Calculated properties

Task: estimate the r²SCAN with HSE06 band edges result for the Zr3Cu4Si2–ZnO (10-10) interface (remark: this method failed its lab check).
Answer: Ec − EF at the interface -0.01 eV and EF − Ev at the interface 2.50 eV